Calculated properties

- monoclinic AgSiF5 (C2/c), (110) slab, terminated by F over F, from the bulk band edges: HSE06 electron affinity 4.58 eV
- (101)-oriented Cs$_{2}$Bi$_{2}$MnS$_{5}$ surface (No. 62), S-terminated, with Mn beneath, from the bulk band edges: HSE06 electron affinity 2.71 eV
- (103)-oriented GeSb$_{4}$S$_{7}$ surface (No. 11), S-terminated, with S, a half layer of Ge$_{2}$S$_{2}$, Sb, Sb, S, Sb and S beneath, from the bulk band edges: r²SCAN+rVV10 electron affinity 4.36 eV
- (11$\bar{1}$)-oriented ordered CuGaTe$_{1.5}$Se$_{0.5}$ surface (No. 5), CuTe-terminated, with GaTe beneath, from the bulk band edges: HSE06 electron affinity 3.87 eV
- (001)-oriented CsTi$_{2}$Cl$_{7}$ surface (No. 11), terminated by Cs (out of CsCl$_{3}$), with 3 Cl (out of CsCl$_{3}$) and Ti$_{2}$Cl beneath, from the bulk band edges: r²SCAN+U+rVV10 electron affinity 2.23 eV
- (20$\bar{1}$)-oriented ordered Cu$_{2}$Hg$_{0.6}$Zn$_{0.4}$SnS$_{4}$ surface (No. 5), Cu-terminated, with S, Sn and CuS$_{2}$ beneath, from the bulk band edges: r2SCAN electron affinity 5.23 eV
- (0001)-oriented beta-tellurium(VI) oxide surface, terminated by a half layer of O, with Te beneath, from the bulk band edges: r2SCAN electron affinity 7.10 eV
- (101)-oriented LaY$_{7}$O$_{12}$ surface (No. 24), LaO$_{2}$-terminated, with Y$_{2}$O$_{2}$ beneath, from the bulk band edges: HSE06 electron affinity -0.20 eV
- (110)-oriented ordered Hf$_{0.5}$Zr$_{0.5}$O$_{2}$ surface (No. 65), O-terminated, with Hf beneath, from the bulk band edges: r2SCAN electron affinity 3.74 eV
- (100)-oriented Ti$_{3}$SnO$_{8}$ surface (No. 3), terminated by 2 O, with TiSn beneath, from the bulk band edges: HSE06 electron affinity 5.02 eV
- (011)-oriented Y$_{2}$IrO$_{6}$ surface (No. 14), O-terminated, with Y, O and O beneath, from the bulk band edges: HSE06 electron affinity 4.33 eV
- (100)-oriented Be$_{2}$PN$_{3}$ surface (No. 36), Be-terminated, with N beneath, from the bulk band edges: HSE06 electron affinity 0.95 eV
- (116)-oriented K2NiF4-type Rb$_{2}$MgF$_{4}$ surface, RbF-terminated, with a half layer of F and Mg beneath, from the bulk band edges: HSE06 electron affinity -0.48 eV
- (010)-oriented wurtzite-derived zinc silicon nitride surface, N-terminated, with ZnSi beneath, from the bulk band edges: r2SCAN electron affinity 2.70 eV
- CaCuSi4O10 (P4/ncc), (001) surface, ending in half a plane of Ca over CuO4, from the bulk band edges: r2SCAN electron affinity 2.59 eV
- (100)-oriented FePS surface (No. 14), S-terminated, with Fe beneath, from the bulk band edges: r2SCAN electron affinity 5.20 eV
- In3GaO6 (Ia-3), (332) surface, ending in 2 O (out of In4O8) over O, half a plane of In2O2, 2 Ga, In2O (out of In2O2) and O, from the bulk band edges: HSE06 electron affinity 4.55 eV
- Zn2Sn2Sb3P (C2), (100) surface, ending in half a plane of Sb over ZnSn, from the bulk band edges: HSE06 electron affinity 4.20 eV
- TiV2O4 (Fd-3m), (311) surface, ending in half a plane of V over 4 O, from the bulk band edges: HSE06 electron affinity 2.13 eV
- (110)-oriented ordered Mg$_{0.75}$Zn$_{0.25}$Te surface (No. 215), Mg$_{2}$Te$_{2}$-terminated, with MgZnTe$_{2}$ beneath, from the bulk band edges: HSE06 electron affinity 3.29 eV
- (100)-oriented YWN$_{3}$ surface (No. 11), N-terminated, with Y beneath, from the bulk band edges: r2SCAN electron affinity 3.35 eV
- BaGa2Si2O8 (C2/c), (11-1) surface, ending in GaSi over 2 O, from the bulk band edges: HSE06 electron affinity 2.04 eV
- C10H8O6Zn (C2/c), (11-1) surface, ending in O (out of CO) over half a plane of H, half a plane of H, H, H, C (out of CO) and C, from the bulk band edges: r²SCAN+rVV10 electron affinity 3.82 eV
- Mg6Bi2PN (Fm-3m), (110) surface, ending in 2 Mg over Mg2Bi2PN, from the bulk band edges: r2SCAN electron affinity 2.96 eV
- (001)-oriented ordered Ba$_{0.5}$Sr$_{0.5}$CuO$_{2}$ surface (No. 38), O-terminated, with Ba beneath, from the bulk band edges: HSE06 electron affinity 0.29 eV
- Sn$_{2}$P$_{2}$S$_{6}$ (tin hexathiohypodiphosphate) (No. 14), (001) slab, S-terminated, with Sn beneath, from the bulk band edges: HSE06 electron affinity 3.77 eV
- (01$\bar{1}$2)-oriented delafossite AgRhO$_{2}$ surface, O-terminated, with AgRh beneath, from the bulk band edges: HSE06 electron affinity 3.61 eV
- (11$\bar{2}$0)-oriented LiSr$_{3}$SbO$_{6}$ surface (No. 167), terminated by 2 Sr, with 2 O beneath, from the bulk band edges: HSE06 electron affinity -0.46 eV
- Mg5CoO6 (C2/m), (10-1) surface, ending in Mg5CoO6 over Mg5CoO6, from the bulk band edges: r²SCAN+U electron affinity 1.25 eV
- (011)-oriented CdSnAsP surface (No. 24), terminated by a half layer of As, with Cd beneath, from the bulk band edges: HSE06 electron affinity 4.07 eV
- Nd$_{2}$Te$_{3}$ (dineodymium tritelluride) (No. 62), (001) slab, terminated by a half layer of Nd, with Te beneath, from the bulk band edges: HSE06 (remark: 4f levels left out) electron affinity 4.11 eV
- (001)-oriented Sr$_{3}$In$_{2}$O$_{6}$ surface (No. 139), O-terminated, with Sr beneath, from the bulk band edges: HSE06 electron affinity 2.95 eV